DFT results

| compound | space group | case | method | remark | result |
|---|---|---|---|---|---|
| amorphous InGaZnO_x (In/Ga/Zn molar ratio 1/3/6) | - | O atom (bonded to 4 Zn; 3.41 Å from the defect) at an O vacancy (charge 0; the missing O was bonded to 1 Ga and 2 Zn; nearest metals Zn at 1.3 Å, Ga at 1.6 Å, Ga at 2.8 Å, Zn at 2.9 Å and Zn at 3.4 Å) | r²SCAN | such values missed their lab check; a learned potential made the glass | nuclear quadrupole coupling constant C_Q of ¹⁷O 3.04 MHz; asymmetry η_Q of the quadrupole coupling tensor 0.88 |
| fully strained Si0.5Ge0.5 on Si(001) | - | Ge atom (bonded to 3 Si at 2.38 to 2.42 Å and 1 Ge at 2.43 Å; 3.8 Å from the defect's centre; 0.7 Å into the Si0.5Ge0.5 from the interface) at a Ge vacancy (charge -1; spin moment 1 μB; 3.5 Å into the Si0.5Ge0.5 from the interface) in a stack | HSE | one small model of the interface | ground-state IAO charge of Ge -0.08 e |
| H2O2 oxidation of the Si-Si bond in Si(OH)3-Si(OH)3, a cluster model of silicon, in water | - | stepwise oxidative pathway, 1 M etchant, 3 added explicit waters | PBE0-D3(BJ)/SMD//B3LYP-D4 | this method missed its lab check; in ωB97M-V/SMD it lies below a neighboring minimum, so is no barrier from that side | ΔG‡(TS1) vs. separated reactants (Si–O formation + H transfer, 25 °C) 67.8 kJ/mol |
| amorphous HfO2 surface at a coverage of 6.7 OH per nm² | - | surface O atom (bonded to 3 Hf, and to Zr of the adsorbate; 2.6 Å below the adsorbate-free surface's top heavy atom) beside the adsorbed product of the step O-H* + Zr(NMe2)4 → O-Zr(NMe2)3* + HNMe2, at a coverage of 0.84/nm² | PBEsol ΔSCF on r2SCAN+rVV10 geometries | its lab check passed, but had no case like this; one small patch, and a learned potential made the glass; the product may have lower forms | O 1s binding energy (referenced to the vacuum level of the adsorbate-free surface, calibrated to one measured line) 534.90 eV; XPS chemical shift of O 1s from the substrate component 0.39 eV |
| B-O5Ta2 | - | Fe substitutional on Ta | HSE | less sure for a partly filled d or f shell; the host's gap is unsure; this method missed its lab check | charge-state transition level (+1/−1) referenced to the VBM 0.88 eV; charge-state transition level (+1/−1) under the CBM 3.87 eV; charge-state transition level (−1/−2) referenced to the VBM 1.14 eV; charge-state transition level (−1/−2) under the CBM 3.61 eV; charge-state transition level (−2/−3) referenced to the VBM 3.78 eV; charge-state transition level (−2/−3) under the CBM 0.97 eV |
| protonolysis reaction WH(O)Cl3(g) + H2(g) → WH2(O)Cl2(g) + HCl(g) | - | - | ωB97M-V//ωB97X-D3(BJ) (ωB97X-V for some structures) | this method missed its lab check on activation energies | activation enthalpy ΔH‡ at 298 K for the singlet pathway from isolated reactants 113.9 kJ/mol |
| bulk HfF4 | C2/c | etch reaction HfF4(s) + 3 Htfac(g) → HfF(tfac)3(g) + 3 HF(g) (tfac = trifluoroacetylacetonate) | HSE06-D3(BJ)//r2SCAN+rVV10 | only r2SCAN+rVV10 has a lab check's verdict | overall ΔE per removed atom 2.01 eV |
| amorphous oxide of In and Zn in the atomic ratio 1:5 | - | In atom (bonded to 6 O; 3.75 Å from the defect) at an O vacancy holding one H (charge -1; as H on metal; the missing O was bonded to 1 In and 3 Zn; nearest metals Zn at 1.7 Å, Zn at 1.9 Å, In at 2.1 Å, Zn at 2.6 Å and Zn at 2.9 Å) | LAK on r2SCAN geometries | such values missed their lab check, which had only other elements; a learned potential made the glass; it may ionize in a larger cell; metals trap two of the electrons, and in HSE06 such forms are almost never as stable as charge +1 | C_Q(¹¹⁵In) -179 MHz |
| hydroxylated wurtzite ZnO(0001) (5.6 bridging OH/nm²) | - | surface O atom (bonded to 2 H and Zn; donating an H bond to Cl, donating an H bond to O; 0.7 Å above the adsorbate-free surface's top heavy atom) beside reacted SiHCl3 (split into Cl2HSi (on O) and Cl (on Zn)), at a coverage of 0.92/nm² | PBEsol ΔSCF on r2SCAN+rVV10 geometries | its lab check passed, but had no case like this; the slab has an unscreened polarization field; the slab's own field lowers the top's lines by roughly 0.2 eV against the substrate's; other products may be lower | O 1s binding energy (referenced to the vacuum level of the adsorbate-free surface, calibrated to one measured line) 536.22 eV; XPS chemical shift of O 1s from the substrate component 2.70 eV |
| amorphous oxide of Ga and Zn in the atomic ratio 1:1 | - | O atom (bonded to 1 Ga and 3 Zn; 3.59 Å from the defect) at an O vacancy (charge +2; the missing O was bonded to 2 Ga and 1 Zn; nearest metals Zn at 1.6 Å, Ga at 2.2 Å, Ga at 2.6 Å, Zn at 3.2 Å and Ga at 3.3 Å) | LAK on r2SCAN geometries | such values missed their lab check; a learned potential made the glass; includes a lasting rearrangement of the glass; the sign means little, as η is near 1 | nuclear quadrupole coupling constant C_Q of ¹⁷O -1.81 MHz |
| protonolysis reaction Sn(CH3O)Cl3(g) + CH3OH(g) → Sn(CH3O)2Cl2(g) + HCl(g) | - | - | ωB97M-V//ωB97X-D3(BJ) | - | ΔH_r(T = 298 K) 53.5 kJ/mol; molar Gibbs energy change on reaction at 100 °C and a pressure of 1 bar 62.5 kJ/mol; molar Gibbs energy change on reaction at 200 °C and a pressure of 1 bar 65.2 kJ/mol; molar Gibbs energy change on reaction at 300 °C and a pressure of 1 bar 67.9 kJ/mol; molar Gibbs energy change on reaction at 400 °C and a pressure of 1 bar 70.5 kJ/mol |
| AsGa | - | As-H pair (As_Ga–H_i), charge -1, C3v symmetry, local vibrational mode: the 2nd highest of 2, a bend or wag of H across its bond to As, 2-fold degenerate | r²SCAN | - | harmonic frequency ω 786 cm⁻¹; vibrational wavenumber in the harmonic approximation using a cell with 64 sites and a single k point 756 cm⁻¹; harmonic frequency with the defect's H replaced by D 559 cm⁻¹ |
| amorphous oxide of Ga and Zn in the atomic ratio 5:1 | - | O atom (bonded to 2 Ga and 1 Zn; 3.43 Å from the defect) at interstitial H (charge -1; as a hydroxyl; nearest metals Ga at 2.2 Å, Zn at 2.5 Å, Ga at 2.5 Å, Ga at 2.7 Å and Ga at 3.1 Å) | r²SCAN | such values missed their lab check; a learned potential made the glass; metals trap two of the electrons; includes a lasting rearrangement of the glass | nuclear quadrupole coupling constant C_Q of ¹⁷O 5.38 MHz; asymmetry η_Q of the quadrupole coupling tensor 0.35 |
| protonolysis reaction InCl3(g) + CH3SH(g) → In(CH3S)Cl2(g) + HCl(g) | - | - | r2SCAN-D4//ωB97X-D3(BJ) | the same calculation in ωB97M-V missed its lab check on activation energies; the saddle lies below the separated products | activation enthalpy ΔH‡ at 298 K for the singlet pathway from isolated reactants -25.2 kJ/mol |
| Tl interstitial in a-Al2O3 | - | q = +1, mean over supercells | HSE06 on r2SCAN geometries | not checked against measurements; a learned potential made the glass; a lower path may be missing; the glass settles at the lowest site, which raises the barrier | overall barrier to travel 10 Å from the most stable position 4.63 eV |
| NH2-functionalized (101) face of α-cristobalite SiO2 (4.9 groups/nm²) | - | band of the N-H stretch of weakly hydrogen-bonded NH2 bonded to Hf and Si (one mode per cell) at the reacting site after the step N-H* + HfCl4 → N-HfCl3* + HCl, cell area 1.6 nm² | HSE06-D3(BJ) | not checked against measurements; one of several forms of this termination; the product may have lower forms | infrared intensity per cell for polarization perpendicular to the surface 0.0 km/mol |